- V6NiRh5 (space group Immm): DFT-r2SCAN plasma energy ħω_p 3.48 eV, square root of the mean-square Fermi velocity 2.87 ×10⁵ m/s, resistivity–mean free path product (ρλ) 13.2 ×10⁻¹⁶ Ω m², minimum unscreened plasma frequency 3.35 eV, maximum Drude plasma frequency 3.61 eV, ρ × λ (best axis) 12.4 ×10⁻¹⁶ Ω m²
- Au₂SnZn₈ (space group C2/m, no. 12): DFT-r2SCAN plasma energy ħω_p 7.60 eV, square root of the mean-square Fermi velocity 10.7 ×10⁵ m/s, resistivity–mean free path product (ρλ) 9.70 ×10⁻¹⁶ Ω m², minimum unscreened plasma frequency 6.61 eV, maximum Drude plasma frequency 8.14 eV, ρ × λ (best axis) 8.67 ×10⁻¹⁶ Ω m²
- YRh4ZnGa2 (space group P4/mmm): DFT-r2SCAN plasma energy ħω_p 3.60 eV, square root of the mean-square Fermi velocity 6.15 ×10⁵ m/s, resistivity–mean free path product (ρλ) 26.2 ×10⁻¹⁶ Ω m², minimum unscreened plasma frequency 3.52 eV, maximum Drude plasma frequency 3.65 eV, ρ × λ (best axis) 25.7 ×10⁻¹⁶ Ω m²
- Bi₂IrMgO₆ (space group P2₁/c, no. 14): DFT-r2SCAN plasma energy ħω_p 0.46 eV, square root of the mean-square Fermi velocity 1.07 ×10⁵ m/s, resistivity–mean free path product (ρλ) 270 ×10⁻¹⁶ Ω m², minimum unscreened plasma frequency 0.37 eV, maximum Drude plasma frequency 0.53 eV, ρ × λ (best axis) 215 ×10⁻¹⁶ Ω m²
- Nb₂RuSi₂ (space group P4/mbm, no. 127): DFT-r2SCAN plasma energy ħω_p 1.20 eV, square root of the mean-square Fermi velocity 2.35 ×10⁵ m/s, resistivity–mean free path product (ρλ) 86.6 ×10⁻¹⁶ Ω m², minimum unscreened plasma frequency 1.15 eV, maximum Drude plasma frequency 1.22 eV, ρ × λ (best axis) 86.4 ×10⁻¹⁶ Ω m²
- BiCu₄Mg (space group F4̄3m, no. 216): DFT-r2SCAN plasma energy ħω_p 5.25 eV, square root of the mean-square Fermi velocity 7.54 ×10⁵ m/s, resistivity–mean free path product (ρλ) 14.2 ×10⁻¹⁶ Ω m²
- CoGeNp (space group P1̄, no. 2): DFT-r2SCAN plasma energy ħω_p 2.62 eV, square root of the mean-square Fermi velocity 2.54 ×10⁵ m/s, resistivity–mean free path product (ρλ) 20.4 ×10⁻¹⁶ Ω m², minimum unscreened plasma frequency 1.93 eV, maximum Drude plasma frequency 2.94 eV, ρ × λ (best axis) 16.1 ×10⁻¹⁶ Ω m²
- BiS₂SeY₄ (space group P2/m, no. 10): DFT-r2SCAN plasma energy ħω_p 3.24 eV, square root of the mean-square Fermi velocity 5.42 ×10⁵ m/s, resistivity–mean free path product (ρλ) 26.4 ×10⁻¹⁶ Ω m², minimum unscreened plasma frequency 2.55 eV, maximum Drude plasma frequency 3.74 eV, ρ × λ (best axis) 20.3 ×10⁻¹⁶ Ω m²